First-principles data

(0001)-oriented CoNi₃Cu₂ surface (space group P-3m1, #164), 12.2 Å film by PBEsol+DMFT => maximum long-time d-shell magnetic moment in the paramagnetic phase 1.660 μB, largest instantaneous d-electron local moment 1.858 μB
L12 CrPt₃ (space group Pm-3m, #221), Ir substitutional on Pt, 1 in 24 by PBEsol+DMFT => maximum long-time d-shell magnetic moment in the paramagnetic phase 3.515 μB, largest instantaneous d-electron local moment 3.762 μB
CrFe2GaC (space group P4/mmm), neutral Cr vacancy, 30-atom cell by PBEsol+DMFT => maximum long-time d-shell magnetic moment in the paramagnetic phase 1.692 μB, largest instantaneous d-electron local moment 2.537 μB
W₃VS₇Te (space group P3m1, #156), neutral Te antisite on the S site (site 2 of 7), 36-atom cell by PBEsol+DMFT => maximum long-time d-shell magnetic moment in the paramagnetic phase 0.730 μB, largest instantaneous d-electron local moment 1.958 μB
Mg₂Ni₃As (space group P6₃/mmc, #194) by PBEsol+DMFT => maximum long-time d-shell magnetic moment in the paramagnetic phase 0.075 μB, largest instantaneous d-electron local moment 0.953 μB, quasiparticle mass enhancement 1/Z 1.357
V₂NiPt₃Si₆ (space group Fmm2, #42) by PBEsol+DMFT => maximum long-time d-shell magnetic moment in the paramagnetic phase 0.904 μB, largest instantaneous d-electron local moment 2.083 μB, quasiparticle mass enhancement 1/Z 1.565
(311)-oriented L12 VPt₃ surface, 3.5 Å film by PBEsol+DMFT => maximum long-time d-shell magnetic moment in the paramagnetic phase 1.433 μB, largest instantaneous d-electron local moment 2.269 μB, quasiparticle mass enhancement 1/Z 1.807
MoCu3Se4 (space group P-43m), neutral Se-on-Mo antisite, 32-atom cell by PBEsol+DMFT => maximum long-time d-shell magnetic moment in the paramagnetic phase 0.514 μB, largest instantaneous d-electron local moment 1.809 μB